DFT results

According to r2SCAN, Sc2MoFe3 (P63/mmc) has a λ_dip (reflectance) of 460 nm and a reflectance at the dip of 51 %.

At the r²SCAN+rVV10 level, BiSr3Te4 (I4/mmm) shows a λ_dip (reflectance) of 600 nm and a reflectance at the dip of 10 %.

According to r2SCAN, AuCu2Sc4Zn (R-3m) has a λ_dip (reflectance) of 480 nm and a reflectance at the dip of 33 %.

At the r2SCAN level, BaIrZn3 (Imma) shows a λ_dip (reflectance) of 410 nm and a reflectance at the dip of 30 %.

According to r2SCAN, Ba2CuZn3Ga4 (P-4m2) has a λ_dip (reflectance) of 510 nm and a reflectance at the dip of 50 %.

At the r2SCAN level, Ge2NSc4 (I4/mmm) shows a λ_dip (reflectance) of 410 nm and a reflectance at the dip of 36 %.

According to r2SCAN, ZrCoNiSn (F-43m) has a λ_dip (reflectance) of 500 nm and a reflectance at the dip of 42 %.

According to r2SCAN, NdZn3 (Pnma) has a λ_dip (reflectance) of 490 nm and a reflectance at the dip of 52 %.

At the r2SCAN level, Mg4RbTl5 (P4/mmm) shows a λ_dip (reflectance) of 430 nm and a reflectance at the dip of 56 %.

According to r2SCAN, EuNbO3 (Imma) has a λ_dip (reflectance) of 460 nm and a reflectance at the dip of 4 %.

According to r2SCAN, NbNiRh (Amm2) has a λ_dip (reflectance) of 520 nm and a reflectance at the dip of 56 %.

At the r2SCAN level, ScZrS3 (P21/m) shows a λ_dip (reflectance) of 710 nm and a reflectance at the dip of 14 %.